Simulation summary

With r²SCAN, we obtain for cubic InP in F4̄3m (in tension along [221], other stresses relaxed) a length of the most stretched In–P bond at 12.5% tensile strain of 2.732 Å, a length of the most stretched In–P bond at 15% tensile strain of 2.779 Å, a length of the most stretched In–P bond at 17.5% tensile strain of 2.832 Å, a length of the most stretched In–P bond at 20% tensile strain of 2.901 Å and a length of the most stretched In–P bond at 22.5% tensile strain of 2.993 Å.